With r2SCAN+rVV10, we obtain for an extra oxygen atom in an interstitial position near the boundary between HfO2 (amorphous) and WS2 (monolayer) (0.3 Å into the monolayer WS2 from interface 1, bonded to 3 Hf at charge +1, bonded to 3 Hf at charge -2) (remark: one site in one model; a metastable level in HSE06; the glass itself may hold the carrier; its depth differs with its charge; the same calculation in HSE06 missed its lab check) a (-1/-2) charge transition level above the VBM of monolayer WS2 of 0.02 eV.